AlInN2 (010) [wurtzite (10-10)]/BaO (100), lattice match 2
functional: r2SCAN+rVV10 with HSE06 band edges
VBM of AlInN2 relative to BaO: 0.343 eV
CBM of AlInN2 relative to BaO: -0.369 eV

Fm-3m HfO2(110) on Pnma ThS2(011)
functional: r2SCAN+rVV10 with HSE06 band edges
VBM of HfO2 relative to ThS2: -2.49 eV
CBM of HfO2 relative to ThS2: 1.30 eV

cubic GeTe (111)/YVO4 (100)
functional: r2SCAN+rVV10 with HSE06 band edges
VBM of GeTe relative to YVO4: 4.17 eV
CBM of GeTe relative to YVO4: 0.000572 eV

P63/mmc MoSe2(0001) on Fm-3m GeTe(111)
functional: r2SCAN+rVV10 with HSE06 band edges
VBM of MoSe2 relative to GeTe: -0.824 eV
CBM of MoSe2 relative to GeTe: 0.295 eV

CaPtF6 (01-12)/BaMg2As2 (0001)
functional: r2SCAN+rVV10 with HSE06 band edges
VBM of CaPtF6 relative to BaMg2As2: -3.56 eV
CBM of CaPtF6 relative to BaMg2As2: -0.491 eV

Fm-3m ZrO2(111) on P63/mmc BN(0001)
functional: r2SCAN+rVV10 with HSE06 band edges
VBM of ZrO2 relative to BN: -1.47 eV
CBM of ZrO2 relative to BN: -1.99 eV

Ge (100)/CaS (100), lattice match 2
functional: r2SCAN+rVV10 with HSE06 band edges
VBM of Ge relative to CaS: 2.31 eV
CBM of Ge relative to CaS: -0.416 eV

Si2N2O (110)/orthorhombic BiVO4 (010)
functional: r2SCAN+rVV10 with HSE06 band edges
VBM of Si2N2O relative to BiVO4: 0.242 eV
CBM of Si2N2O relative to BiVO4: 3.34 eV

SrO2 (001)/SrTiO3 (100)
functional: r2SCAN+rVV10 with HSE06 band edges
VBM of SrO2 relative to SrTiO3: 0.702 eV
CBM of SrO2 relative to SrTiO3: 2.07 eV

Nb2O5 (111)/hexagonal CdS (11-20)
functional: r2SCAN+rVV10 with HSE06 band edges
VBM of Nb2O5 relative to CdS: -1.43 eV
CBM of Nb2O5 relative to CdS: 0.485 eV

InGaN2 (100) [wurtzite (11-20)]/ZrSe3 (001)
functional: r2SCAN+rVV10 with HSE06 band edges
VBM of InGaN2 relative to ZrSe3: 0.558 eV
CBM of InGaN2 relative to ZrSe3: 1.21 eV

P21/m TiS3(001) on Fm-3m KI(100)
functional: r2SCAN+rVV10 with HSE06 band edges
VBM of TiS3 relative to KI: 0.258 eV
CBM of TiS3 relative to KI: -3.37 eV